formula  space group  system  functional  remark  result
SnNiMn  P6_3/mmc  (11-20) face, d_slab = 6.5 Å  HSE06  -  DOS near EF (about ±0.2 eV) 0.349 states/eV per atom; spin polarization ratio near the Fermi energy -24.37 %; largest atomic spin magnetic moment 4.359 μ_B
AlMn4Ti  F-43m  -  PBEsol  -  DOS near EF (about ±0.4 eV) 1.234 states/eV per atom
Ni2Co6Fe  -  slab cut parallel to the (001) plane, slab thickness of about 10 Å, indexed in the ordered cell, Co atoms nearest the surface replaced with Pt  LDA  -  DOS near EF (about ±0.2 eV) 1.302 states/eV per atom; spin polarization ratio near the Fermi energy -55.21 %; largest atomic spin magnetic moment 2.645 μ_B
KRhSe2  R3m  (11-20) surface, 9.6 Å film  HSE06  -  IP 3.97 eV
NaP  -  slab cut parallel to the (001) plane, ~10 Å thick  HSE06  -  calculated direct band gap 1.722 eV
NpLi2Na2O5  Cm  (010) face, d_slab = 9.0 Å  PBEsol+U  doubtful: it includes the strain energy of another functional's geometry  surface formation energy 0.52 J m-2
MoTa4  I4/mmm  (101) face, d_slab = 9.5 Å  rMS-RPBEl  doubtful: it includes the strain energy of another functional's geometry  surface formation energy 2.93 J m-2
UY6O12  R-3  neutral native Y interstitial, 38 atoms per supercell  LDA+U  -  calculated highest occupied to lowest unoccupied eigenvalue gap 0.000 eV
ZnNi2V  P4/mmm  (110) face, d_slab = 5.4 Å  LDA  doubtful: it includes the strain energy of another functional's geometry  surface formation energy 2.57 J m-2
HfS2  Fd-3m  -  PBEsol  -  atomic volume 22.1 Å3/atom
CuRhTi  Cmcm  -  rMS-RPBEl  -  DOS near EF (about ±0.4 eV) 0.694 states/eV per atom
Ni2CeP2  I4/mmm  (100) face, d_slab = 7.8 Å  PBEsol+SOC  -  DOS near EF (about ±0.2 eV) 1.617 states/eV per atom; largest atomic spin magnetic moment 0.655 μ_B; magnitude of the largest atomic orbital magnetic moment 0.733 μ_B